bare rutile SnO2(110), ordered monolayer of the carboxylic acid C7HF5O2 (R-COOH → RCOO* + H*, R = pentafluorophenyl, H* on a surface anion), 1.86 × 10¹⁴ molecules/cm², 2 per cell by BEEF-vdW on rev-vdW-DF2 geometries (remark: not checked against measurements; sensitive to the slab's thickness) -> monolayer formation energy per molecule from the uncoated substrate and the vapor (negative values favorable) -2.50 eV
bare (101)-oriented anatase TiO2 substrate, ordered monolayer of the carboxylic acid C12H25NO2 (R-COOH → RCOO* + H*, R = 11-aminoundecyl, H* on a surface anion), 5.17 × 10¹⁴ molecules/cm², 2 per cell by optB88-vdW on rev-vdW-DF2 geometries (remark: not checked against measurements) -> monolayer formation energy per molecule from the uncoated substrate and the vapor (negative values favorable) -2.72 eV